At the RPBE//rev-vdW-DF2 level, the SiCl2F2_ads → SiClF2_ads + Cl_ads step on the Ru/Si-terminated surface of CsCl-type RuSi(110) (remark: the reactant is unbound in this method, so this means little) shows a barrier height from the adsorbed reactant to the transition state of 1.14 eV.